Calculated properties

[DFT-r2SCAN] Cl substituting for Cu at the Σ5 (210)[001] symmetric tilt grain boundary in fcc Cu, one Cl atom per 0.14 nm² of boundary, pulled along its normal at 0 K with the lateral lattice held, 30-site bicrystal 3.6 Å across at its narrowest with boundaries 12 Å apart, strain counted from the clean bicrystal's length: distance between the Cl-Cu neighbours that the load stretches most (at 0% strain) = 2.60 Å, largest inscribed sphere radius at 0% strain, with atoms treated as points = 2.0 Å